First-principles data

r²SCAN gives Li4As2O7 (#2) a heat of formation of -1.93 eV atom⁻¹.
r2SCANh predicts that Li3Mo4O5N3 (#186) has a magnetic moment per atom of 0.00 μB per atom.
r²SCAN gives HfV6Rh (#129) a mass per unit volume of 8.42 g cm⁻³, an energy relative to competing phases of 68 meV atom⁻¹, a cohesive energy per atom of 5.16 eV atom⁻¹ and a DOS at the Fermi level of 1.09 per eV per atom.
r²SCAN gives MgBe6C2N2 (#139) a mass per unit volume of 2.69 g cm⁻³, an energy relative to competing phases of 161 meV atom⁻¹ and a cohesive energy per atom of 5.03 eV atom⁻¹.
r2SCAN+DMFT on the frontier bands at 600 K predicts that AlV3O6 (#206) (bands: r2scan, kelvin: 600) has an instantaneous local moment √⟨m_z²⟩ from DMFT for the frontier bands of 1.99 Bohr magnetons.
r²SCAN gives La4H7 (#215) a mass of H2 liberated in step 1 per unit mass of starting material of 1.25 %.
HSE gives ZnO (#216) a calculated minimum direct band gap of 2.41 eV. When it is measured, the band gap is 3.27 eV (zinc blende).
r²SCAN gives Mn4RhSiB2 (#140) a heat of formation of -0.39 eV atom⁻¹.
r²SCAN predicts that CsAgF6 (#132) has a mass per unit volume of 3.70 g cm⁻³, an energy relative to competing phases of 28 meV atom⁻¹ and a cohesive energy per atom of 2.58 eV atom⁻¹.
r²SCAN gives MnAl3N4(010) surface (#8) a VBM depth below vacuum of 4.49 eV.
r²SCAN gives NaAlH4 (#88) a mass per unit volume of 1.32 g cm⁻³, an energy relative to competing phases of -14 meV atom⁻¹ and a cohesive energy per atom of 2.54 eV atom⁻¹. Measurements on it find a density of 1.28 g/cm³ (tetragonal).
r²SCAN predicts that RuB (#187) has a magnetic moment per atom of 0.00 μB per atom.